PoTe (space group Fm$\bar{3}$m)
functional: r²SCAN+rVV10
cell volume per atom: 34.2 Å³/atom

HAsO$_{2}$ (space group Pca2$_{1}$)
functional: the Bethe-Salpeter equation (on r²SCAN's bands)
total oscillator strength of the lowest bright exciton: 3.48 per nm³
exciton singlet–triplet splitting: 682.8 meV
first bright exciton's oscillator strength in its most strongly absorbed polarisation: 10.4 per nm³
BSE binding energy of the lowest singlet exciton: 0.945 eV
first bright exciton energy above S$_{1}$: 0.000 meV
E(first non-dark singlet) − E(S$_{1}$): 0.000 meV

LuSI (space group R$\bar{3}$m), temperature: 300, carriers: holes, doping: 19
functional: strained cells' stresses (r²SCAN+rVV10)
longitudinal modulus M passed to AMSET: 43 GPa

rock-salt AgI
functional: r²SCAN+rVV10
B: 43 GPa
G-modulus: 13 GPa
elastic modulus (E): 36 GPa
measured: bulk modulus 26 GPa (B1, 298 K, high-pressure phase, extrapolated to zero pressure, Birch-Murnaghan fit with K0' assumed 5.4, high-pressure X-ray diffraction); AgI (β, P63mc): shear modulus 4.4 GPa, Young's modulus 12 GPa

Ba$_{4}$CdSn$_{6}$ (space group P$\bar{6}$m2)
functional: GGA-PBE
cell volume per atom: 37.3 Å³/atom

MnCrTe$_{2}$ (space group P4$_{2}$/mmc)
functional: r²SCAN+rVV10
largest local moment: 4.27 μB
saturation magnetization: 0.00 T
FM stabilisation energy against the most favourable competing order: -21.7 meV per magnetic atom

CaHI (space group P4/nmm)
functional: rev-vdW-DF2
ρ: 4.00 g/cc
signed distance to the hull of all other phases (positive above): -32 meV per atom
measured: density 3.65 g/cm³ (PbClF type, 298 K)

hP12-WB2 (space group P63/mmc)
functional: r²SCAN
flat-surface solar absorptance: 39 %
plasmonic quality factor −ε$_{1}$/ε$_{2}$ at 450 nm: 0.00
spectral reflectance at 450 nm: 43 %
difference in reflectivity between polarization directions at a wavelength of 450 nm: 11 points

CsCl-type YZn
functional: GGA-PBEsol
bulk resistivity at room temperature: 60.0 μΩ-cm
measured: resistivity 30 μΩ cm (β' (ordered beta-brass type), single crystal, 298 K, approximate value)

CsIF2 (space group C2/m)
functional: r²SCAN+rVV10
cell volume per atom: 27.3 Å³/atom

Cs$_{2}$LiInF$_{6}$ (space group Fm$\bar{3}$m)
functional: r²SCAN, of the electrons alone, at long wavelengths
optical refractive index: 1.540
optical birefringence: 0.000

Ca3PdPt2Cd3 (space group P-62m)
functional: r²SCAN
ρ: 8.00 g/cc
signed distance to the hull of all other phases (positive above): -12 meV per atom
atomisation energy per atom: 3.52 eV per atom
DOS at E$_{F}$: 0.34 per eV per atom

Na$_{2}$SiAs$_{2}$ (space group Ibam)
functional: r²SCAN+rVV10
ρ: 3.17 g/cc
signed distance to the hull of all other phases (positive above): -21 meV per atom
atomisation energy per atom: 3.11 eV per atom

Ca$_{3}$TeBr$_{4}$ (space group P$\bar{3}$m1), temperature: 300, carriers: holes, doping: 19
functional: phonons at Γ and the response to a field (r²SCAN+D3)
AMSET input static dielectric constant ε$_{0}$: 6.3
effective polar optical phonon energy: 30 meV

ScHfTi$_{2}$N$_{4}$ (space group P3m1)
functional: r²SCAN
ρ: 7.44 g/cc
signed distance to the hull of all other phases (positive above): 37 meV per atom
atomisation energy per atom: 6.85 eV per atom
DOS at E$_{F}$: 0.33 per eV per atom

Li$_{2}$ScIn (space group Fm$\bar{3}$m)
functional: GGA-PBEsol
heat of formation: -0.29 eV per atom